compound  system  theory  remark  ¹⁷O quadrupole coupling C_Q (eQV_zz/h) [MHz]
amorphous InGaZnO4 of low density (4.75 g/cm³)  O atom (bonded to 2 Ga and 1 Zn; 3.54 Å from the defect) at interstitial H (charge -1; as a hydroxyl; nearest metals Zn at 2.5 Å, In at 2.8 Å, Ga at 2.9 Å, In at 2.9 Å and Ga at 3.5 Å)  LAK on r2SCAN geometries  such values missed their lab check; a learned potential made the glass; it may ionize in a larger cell; metals trap two of the electrons, and in HSE06 such forms are almost never as stable as charge +1; includes a lasting rearrangement of the glass  5.42